Simulation summary

otherwise H-covered Si(001)-2×1, reaction SnH4(g) → SnH3* + H* (dissociative adsorption) at neighbouring atoms of two dimers in one row (bare Si and bare Si), 2.36 nm² cell by rev-vdW-DF2//r²SCAN+rVV10 (remark: not checked against measurements) => binding energy before reaction (negative if bound) -0.58 eV, energy change on going from the separated reactants to the product -2.75 eV
α-cristobalite SiO2(101) with 4.9 F per nm², etch step (*O)SiF3 + F2(g) → *OF + SiF4(g) (F2 breaking the last Si-O back bond; once the site has reacted with 2 HF), 1.63 nm² cell by r²SCAN+rVV10 (remark: not checked against measurements) => initial-state adsorption energy E_ads (negative values indicate binding) -0.18 eV, reaction energy from the separated reactants to the separated products -1.02 eV